DFT results

With DFT-r2SCAN, we obtain for Y3NiPd2Tl3 in P-62m, hexagonal a magnetic moment of 0.00 μB/atom.
Calculations on Ba3PH3 in R-3c, rhombohedral with DFT-r2SCAN yield a magnetic moment of 0.00 μB/atom.
With HSE06+D3, we obtain for TaSI2 in C2/m, monoclinic a magnetic moment of 0.00 μB/atom.
With DFT-r2SCAN, we obtain for Ir3InB4 in P63/m, hexagonal a magnetic moment of 0.00 μB/atom.
Calculations on LiTaWO6 in R3, rhombohedral with r2SCAN+rVV10 yield a magnetic moment of 0.00 μB/atom.
Calculations on LaThPbSb in P4/nmm, tetragonal with DFT-r2SCAN yield a magnetic moment of 0.00 μB/atom.
With DFT-r2SCAN, we obtain for Ba2OsH6 in Fm-3m a magnetic moment of 0.00 μB/atom.
With DFT-r2SCAN, we obtain for Sc3AlO6 in R-3, rhombohedral a magnetic moment of 0.00 μB/atom.
Calculations on LiPtGa2 in Fm-3m, cubic with DFT-PBE yield a magnetic moment of 0.00 μB/atom.
With r2SCAN+rVV10, we obtain for PbLaOSe2 in P4/nmm a magnetic moment of 0.00 μB/atom.
With DFT-PBEsol, we obtain for Os2Ir2Pt in R-3m, rhombohedral a magnetic moment of 0.00 μB/atom.
With DFT-r2SCAN, we obtain for TaRhGe in Pnma, orthorhombic a magnetic moment of 0.00 μB/atom.
With optB86b-vdW, we obtain for 1T-SnSe2 in P-3m1, trigonal a magnetic moment of 0.00 μB/atom.
Calculations on TlCuAl2Te4 in Amm2, orthorhombic with HSE06+D3 yield a magnetic moment of 0.00 μB/atom.
Calculations on CeFe2Ge2 in I4/mmm, tetragonal with DFT-r2SCAN yield a magnetic moment of 1.24 μB/atom.
With r2SCAN+rVV10, we obtain for Ba2Si in Pnma, orthorhombic a magnetic moment of 0.00 μB/atom.
With DFT-r2SCAN, we obtain for Y3Ni2Si3 in Cmcm, orthorhombic a magnetic moment of 0.00 μB/atom.
Calculations on TiMoN2 in R-3m, rhombohedral with r2SCAN+rVV10 yield a magnetic moment of 0.00 μB/atom.
Calculations on Nb5AlSn3 in Cmcm with DFT-r2SCAN yield a magnetic moment of 0.00 μB/atom.
Calculations on Ni2ZnGe in P21, monoclinic with DFT-PBE yield a magnetic moment of 0.00 μB/atom.
With HSE06+D3, we obtain for MgGa2Se4 in P-3m1, trigonal a magnetic moment of 0.00 μB/atom.
Calculations on SmNiGa2 in Cmmm with DFT-r2SCAN (remark: 4f moments left out) yield a magnetic moment of 0.00 μB/atom.
With r2SCAN+rVV10, we obtain for LiPb2Se6 in I4/mcm, tetragonal a magnetic moment of 0.00 μB/atom.
With optB86b-vdW, we obtain for Ga2Al2SeS5 in Cm a magnetic moment of 0.00 μB/atom.
Calculations on Ti4WCuC4 in P-6m2, hexagonal with DFT-r2SCAN yield a magnetic moment of 0.00 μB/atom.
Calculations on Co2B in I4/mcm, tetragonal with DFT-r2SCAN yield a magnetic moment of 0.89 μB/atom. In the lab, it shows a saturation moment per atom of 0.507 μB (Al2Cu type, bulk magnetic measurements).
Calculations on vacancy-ordered double perovskite Tl2ZrCl6 in Fm-3m, cubic with r2SCAN+rVV10 yield a magnetic moment of 0.00 μB/atom.
With DFT-r2SCAN, we obtain for Sr3GdRhO6 in R-3c, rhombohedral (remark: the magnetic order is undecided) a magnetic moment of 0.64 μB/atom.
Calculations on Pt7Au2Cd3 in P2/m with DFT-PBE yield a magnetic moment of 0.00 μB/atom.
With DFT-r2SCAN, we obtain for SrPdF4 in I4/mcm, tetragonal a magnetic moment of 0.00 μB/atom.
Calculations on ZnAl2O4 spinel with PBE0 yield a magnetic moment of 0.00 μB/atom.
Calculations on orthorhombic perovskite BaZrS3 with r2SCAN+rVV10 yield a magnetic moment of 0.00 μB/atom.